Simulation summary

At the DFT-r2SCAN level, Mg$_2$SbN (space group #194) shows a magnetization M of 0.00 Bohr magnetons per atom.